First-principles data

compound; symmetry; case; theory; remark; result
hexagonal Co₃La₃Sb; P6₃/m; -; HSE06; doubtful: the cells may be in different spin or electronic states, so their differences needn't come from the stated change; "electronic density of states near the Fermi level (within about 0.4 eV) 0.423 states/eV per atom; electron spin polarization in an energy window around EF -28.88 %; highest spin moment of any atom 2.005 μ_B"
monoclinic Sn₂La₄O; P2₁/m; neutral missing O atom, supercell size: 28 atoms, reference: pure elements; GGA-PBEsol; -; defect formation energy 5.87 eV
tetragonal Zn₄CdSe₄Te(100); I4̄m2; 8.2 Å thin film; r²SCAN; -; surface energy 0.36 J m⁻²
tetragonal AlIn₂Zr(100); I4/mmm; 4.1 Å thin film; r²SCAN; doubtful; electronic density of states near the Fermi level (within about 0.2 eV) 0.725 states/eV per atom
orthorhombic VBa₃O₆; Cmc2₁; Cs dopant on a Ba site (7-fold site), x_Cs = 8.33%; GGA-PBEsol; -; highest spin moment of any atom 0.627 μ_B
tetragonal Co₂PdGe₂; P4/mbm; -; PBEsol+DMFT; -; "maximum dynamically screened moment of a d shell in the paramagnetic state 0.173 μ_B; largest instantaneous d-shell magnetic moment 1.372 μ_B; ratio of the quasiparticle effective mass to the band mass 1.369"
Hf2Ge; I4/mcm; La substituting for Hf, 1 in 16; PET-OMAD-S (machine-learned potential); -; ΔE_sub 1.58 eV
tetragonal Ga₂NiRhSr(100); I4̄m2; 4.1 Å thin film; r²SCAN; -; work function 3.54 eV
tetragonal Ga₉AgY₂; P4/mmm; neutral H at an interstitial site, 24 atoms/cell; r²SCAN; -; electronic density of states near the Fermi level (within about 0.4 eV) 0.314 states/eV per atom
tetragonal MoRh₂O₆(001); P4₂/mnm; 13.5 Å thin film; HISS; -; valence band maximum below the vacuum level 4.35 eV
monoclinic ZnAu₃Y₃Mg₂; Cm; neutral Au on the Mg site, supercell size: 27 atoms, reference: pure elements; GGA-PBEsol; doubtful: it relaxed to a cell whose proportions differ from the given one's by over 8%; defect formation energy -0.45 eV
tetragonal ZnBe₃O₄; I4̄2m; Hg dopant on a Zn site, sublattice concentration 1/4; HSE06; -; "calculated largest eigenvalue gap in the neighborhood of the Fermi level 4.574 eV; calculated highest occupied to lowest unoccupied eigenvalue gap 4.574 eV"